When Rh3Ni2 [C2/m, monoclinic] is calculated with LDA (remark: doubtful: it includes the strain energy of another functional's geometry), the formation energy per atom is 0.0 eV/atom. We ran PBEsol on Sn4Si3C [P3m1, trigonal] (+1.5% (0001) biaxial strain) and found that its DOS near E_F (about ±0.2 eV) is 0.146 states/eV per atom, its E(ε) − E(0) is 4.904 meV/atom and its mean in-plane stress σ_∥ (positive = tensile) is 2.116 GPa.